First-principles data

Within scalar-relativistic r²SCAN, a free pair of neutral titanium and selenium atoms (spin-polarized (unrestricted), lowest state found) is found to have a net number of unpaired electrons at 0.25 Å of 0.00, a net number of unpaired electrons at 0.3 Å of 0.00, a net number of unpaired electrons at 0.35 Å of 0.00, a net number of unpaired electrons at 0.4 Å of 0.00, a net number of unpaired electrons at 0.45 Å of 0.00 and a net number of unpaired electrons at 0.5 Å of 0.00.

Within scalar-relativistic r²SCAN, a free pair of neutral arsenic and mercury atoms (spin-polarized (unrestricted), lowest state found) is found to have a net number of unpaired electrons at 2.6 Å of 3 and a net number of unpaired electrons at 2.8 Å of 3.